Calculated properties

Task: estimate the r2SCAN+rVV10 result for amorphous Si0.59B0.41O1.175N0.413 (remark: a learned potential made the glass).
Answer: mass density 2.274 g/cc, tensile modulus 76.0 GPa, average cation coordination number 3.54, mean bond length 1.569 angstrom and formation energy -2.25 eV/atom

Q: What does r2SCAN+rVV10 give for amorphous Ga13Sb7S80 (remark: a learned potential made the glass)?
A: The mass density is 2.799 g/cc, the tensile modulus is 18.8 GPa, the mean bond length is 2.244 angstrom and the formation energy is -0.176 eV/atom.

Task: estimate the r2SCAN+rVV10 result for amorphous Ge50Ga15Te27Se8 (remark: a learned potential made the glass).
Answer: mass density 5.338 g/cc, tensile modulus 49.7 GPa, CN_avg 3.44, mean bond length 2.571 angstrom and formation energy -0.0267 eV/atom

Task: estimate the r2SCAN+rVV10 result for amorphous Al78Mg22 oxide (remark: a learned potential made the glass).
Answer: mass density 3.069 g/cc, tensile modulus 145 GPa, average cation coordination number 4.53, mean bond length 1.853 angstrom and formation energy -3.18 eV/atom

Q: What does r2SCAN+rVV10 give for amorphous 37Ta2O5-63SiO2 (mol%) (remark: a learned potential made the glass)?
A: The mass density is 5.144 g/cc, the tensile modulus is 75.1 GPa, the average cation coordination number is 4.79, the mean bond length is 1.817 angstrom and the formation energy is -2.99 eV/atom.

Q: What does r2SCAN+rVV10 give for amorphous 61HfO2-22Al2O3-17.1SiO2 (mol%) (remark: a learned potential made the glass)?
A: The mass density is 6.567 g/cc, the tensile modulus is 144 GPa, the average cation coordination number is 5.46, the mean bond length is 1.969 angstrom and the formation energy is -3.43 eV/atom.

Q: What does r2SCAN+rVV10 give for amorphous La71Hf29 oxide (remark: a learned potential made the glass)?
A: The mass density is 7.015 g/cc, the tensile modulus is 84.7 GPa, the average cation coordination number is 6.42, the mean bond length is 2.371 angstrom and the formation energy is -3.72 eV/atom.

Q: What does r2SCAN+rVV10 give for amorphous As13Ge11Se76 (remark: a learned potential made the glass)?
A: The mass density is 4.239 g/cc, the tensile modulus is 13.0 GPa, the CN_avg is 2.35, the mean bond length is 2.387 angstrom and the formation energy is -0.0572 eV/atom.

Q: What does r2SCAN+rVV10 give for amorphous 41.8Al2O3-58.2ZrO2 (mol%) (remark: a learned potential made the glass)?
A: The mass density is 4.308 g/cc, the tensile modulus is 155 GPa, the average cation coordination number is 5.45, the mean bond length is 1.971 angstrom and the formation energy is -3.40 eV/atom.

Q: What does r2SCAN+rVV10 give for amorphous Sb22As14Se64 (remark: a learned potential made the glass)?
A: The mass density is 4.922 g/cc, the tensile modulus is 17.3 GPa, the mean bond length is 2.552 angstrom and the formation energy is -0.104 eV/atom.

Task: estimate the r2SCAN+rVV10 result for amorphous Sb23Ge14As5S58 (remark: a learned potential made the glass).
Answer: mass density 3.626 g/cc, tensile modulus 17.4 GPa, CN_avg 2.59, mean bond length 2.394 angstrom and formation energy -0.206 eV/atom

Q: What does r2SCAN+rVV10 give for amorphous Al0.5Hf0.5O0.968N0.521 (remark: a learned potential made the glass)?
A: The mass density is 7.094 g/cc, the tensile modulus is 169 GPa, the average cation coordination number is 5.14, the mean bond length is 2.009 angstrom and the formation energy is -2.74 eV/atom.

Q: What does r²SCAN give for amorphous Fe63B27Co5Nb5 (remark: a learned potential made the glass)?
A: The mass density is 7.348 g/cc, the CN_avg is 12.0, the mean bond length is 2.451 angstrom and the formation energy is -0.0152 eV/atom.

Task: estimate the r2SCAN+rVV10 result for amorphous 34.4Nb2O5-47.3TiO2-18.3Al2O3 (mol%) (remark: a learned potential made the glass).
Answer: mass density 4.066 g/cc, tensile modulus 94.4 GPa, average cation coordination number 5.35, mean bond length 1.924 angstrom and formation energy -3.04 eV/atom

Task: estimate the a learned potential result for amorphous As15Ga6S79.
Answer: mass density 2.512 g/cc, atomic density 37.13 atoms/nm³ and ⟨CN⟩ 2.283

Q: What does r²SCAN give for amorphous Co71Si19P10 (remark: a learned potential made the glass)?
A: The mass density is 7.645 g/cc, the CN_avg is 12.0, the mean bond length is 2.485 angstrom and the formation energy is -0.172 eV/atom.

Task: estimate the r2SCAN+rVV10 result for amorphous Si oxynitride with 46% N (remark: a learned potential made the glass).
Answer: mass density 2.657 g/cc, tensile modulus 152 GPa, average cation coordination number 3.99, mean bond length 1.690 angstrom and formation energy -1.96 eV/atom

Task: estimate the r2SCAN+rVV10 result for amorphous Si0.55Ca0.18Mg0.18Al0.09O1.261N0.223 (remark: a learned potential made the glass).
Answer: mass density 2.835 g/cc, tensile modulus 99.8 GPa, average cation coordination number 4.61, mean bond length 1.933 angstrom and formation energy -2.79 eV/atom

Task: estimate the r2SCAN+rVV10 result for amorphous 66.7In2O3-25SnO2-8.3ZnO (mol%) (remark: a learned potential made the glass).
Answer: mass density 6.889 g/cc, tensile modulus 115 GPa, average cation coordination number 5.70, mean bond length 2.148 angstrom and formation energy -1.78 eV/atom

Task: estimate the r2SCAN+rVV10 result for amorphous As29Ge23S24Se24 (remark: a learned potential made the glass).
Answer: mass density 3.993 g/cc, tensile modulus 23.0 GPa, CN_avg 2.73, mean bond length 2.374 angstrom and formation energy -0.116 eV/atom

Q: What does r2SCAN+rVV10 give for amorphous Ge45S33Te22 (remark: a learned potential made the glass)?
A: The mass density is 4.319 g/cc, the tensile modulus is 26.3 GPa, the CN_avg is 2.88, the mean bond length is 2.466 angstrom and the formation energy is -0.0994 eV/atom.

Q: What does r2SCAN+rVV10 give for amorphous 60.5La2O3-31.9TiO2-7.6Nb2O5 (mol%) (remark: a learned potential made the glass)?
A: The mass density is 5.850 g/cc, the tensile modulus is 87.5 GPa, the average cation coordination number is 6.57, the mean bond length is 2.358 angstrom and the formation energy is -3.61 eV/atom.

Q: What does r2SCAN+rVV10 give for amorphous Ti71Si21Ge8 oxide (remark: a learned potential made the glass)?
A: The mass density is 3.511 g/cc, the tensile modulus is 91.1 GPa, the average cation coordination number is 5.00, the mean bond length is 1.857 angstrom and the formation energy is -3.08 eV/atom.

Q: What does r2SCAN+rVV10 give for amorphous Sb37Ge29Te27Se7 (remark: a learned potential made the glass)?
A: The mass density is 5.705 g/cc, the tensile modulus is 30.3 GPa, the CN_avg is 3.02, the mean bond length is 2.731 angstrom and the formation energy is 0.0645 eV/atom.

Q: What does r²SCAN give for amorphous Co48Fe26P17B9 (remark: a learned potential made the glass)?
A: The mass density is 7.619 g/cc, the CN_avg is 11.9, the mean bond length is 2.462 angstrom and the formation energy is -0.117 eV/atom.

Task: estimate the r2SCAN+rVV10 result for amorphous Al0.51Si0.28Zr0.14Hf0.07O0.965N0.52 (remark: a learned potential made the glass).
Answer: mass density 4.002 g/cc, tensile modulus 159 GPa, average cation coordination number 4.58, mean bond length 1.883 angstrom and formation energy -2.53 eV/atom

Task: estimate the r2SCAN+rVV10 result for amorphous Al0.57Y0.33Hf0.1O0.791N0.506 (remark: a learned potential made the glass).
Answer: mass density 4.638 g/cc, tensile modulus 138 GPa, average cation coordination number 4.85, mean bond length 2.073 angstrom and formation energy -2.67 eV/atom

Task: estimate the r2SCAN+rVV10 result for amorphous Ge25Sb14Se55Te6 (remark: a learned potential made the glass).
Answer: mass density 4.772 g/cc, tensile modulus 21.7 GPa, CN_avg 2.67, mean bond length 2.500 angstrom and formation energy -0.167 eV/atom

Task: estimate the r2SCAN+rVV10 result for amorphous 95.8HfO2-4.2Al2O3 (mol%) (remark: a learned potential made the glass).
Answer: mass density 9.105 g/cc, tensile modulus 151 GPa, average cation coordination number 6.32, mean bond length 2.091 angstrom and formation energy -3.69 eV/atom

Task: estimate the r2SCAN+rVV10 result for amorphous Si26As14Ge12Te48 (remark: a learned potential made the glass).
Answer: mass density 4.573 g/cc, tensile modulus 22.8 GPa, CN_avg 2.89, mean bond length 2.537 angstrom and formation energy 0.0539 eV/atom

Task: estimate the r2SCAN+rVV10 result for amorphous Al0.69La0.2Mg0.11O0.678N0.511 (remark: a learned potential made the glass).
Answer: mass density 4.024 g/cc, tensile modulus 145 GPa, average cation coordination number 4.61, mean bond length 2.065 angstrom and formation energy -2.42 eV/atom

Task: estimate the r2SCAN+rVV10 result for amorphous 47.1In2O3-33.8GeO2-19.1SnO2 (mol%) (remark: a learned potential made the glass).
Answer: mass density 6.278 g/cc, tensile modulus 104 GPa, average cation coordination number 5.42, mean bond length 2.077 angstrom and formation energy -1.78 eV/atom